| Crystal | Space group | System | Theory | Perpendicular strain ε⊥ along the (0001) normal [%] |
|---|---|---|---|---|
| GaZn2Sc3 | No. 164 | (0001) biaxial strain, ε = +1.6% | r²SCAN | -0.485 |
| In5PSb4 | No. 160 | (0001) biaxial strain, ε = +1.5% | r²SCAN | -0.869 |
| Zr3SeS5 | R3 | +0.5% biaxial strain in the (0001) plane | HSE06+D3 | -0.196 |
| BaSeSO6 | No. 146 | (0001) biaxial strain, ε = +1.6% | HSE06+D3 | -0.180 |
| Hf3S2Se3Te | P3m1 | -2.4% biaxial strain in the (0001) plane | r²SCAN+D3(BJ) | 1.089 |
| AlBN2 | P3m1 | -1% biaxial strain in the (0001) plane | r²SCAN | 0.341 |
| Al6PAs2Sb3 | No. 156 | (0001) biaxial strain, ε = -1.5% | r²SCAN | 0.667 |
| Al2ZrSr2BaO9 | No. 164 | (0001) biaxial strain, ε = -1% | r²SCAN | 0.736 |
| Y3CuSnS7 | P63 | +3% biaxial strain in the (0001) plane | r²SCAN | -3.970 |
| tungsten telluride | No. 160 | (0001) biaxial strain, ε = -1.5% | r²SCAN+rVV10 | 1.033 |
| Zn3In2O6 | R3m | +3% biaxial strain in the (0001) plane | HSE | -2.630 |
| SnGe5C2 | R3m | +0.75% biaxial strain in the (0001) plane | r²SCAN | -0.237 |